DFT results

MoN6Nb5 in Amm2, #38, -2% uniaxial strain along [010]; DFT-PBE; cell volume per atom 10 Å^3/atom
CuPt-ordered Ga2PAs in R3m; DFT-PBEsol; configurational energy relative to the ordered P3m1 structure containing 17% unlike pairs 0.168 meV per atom
W3MoS3Se5 in Cm, +1.6% biaxial strain in the (100) plane, other dimensions held; GFN1-xTB (tight binding); calculated minimum direct band gap 1.564 eV
Zr2PtS3Se3, sheet; DFT-PBE; hole effective mass mh* harmonically averaged over directions 0.270 m0
SnGe7Si4 in Cm, -2.25% biaxial strain in the (010) plane; PET-OMat-S (machine-learned potential); cell volume per atom 23 Å^3/atom
B6N5P in P-6m2, #187, at 4 GPa; PBE0; calculated minimum direct band gap 0.874 eV
InSe in I4/mcm; DFT-PBE; cell volume per atom 29 Å^3/atom
lonsdaleite (carbon) in P63/mmc, #194, +1% biaxial strain in the (0001) plane; DFT-PBE; lowest zone-centre optic mode frequency (negative when imaginary) 523.1 cm^-1
ZrMoS4 in Cm; optB88-vdW; E_form -1.2 eV/atom
Ba2NbO6Ru in P4/mmm, #123; MACE-MPA-0 (machine-learned potential); stiffness matrix element C44 76.66 GPa
Cr2FN in R-3m, #166; DFT-PBEsol (remark: doubtful); calculated band gap Eg 0.0 eV
Ba3HfO9Zr2 in Cmmm, #65; MACE-MPA-0 (machine-learned potential); cell volume per atom 15 Å^3/atom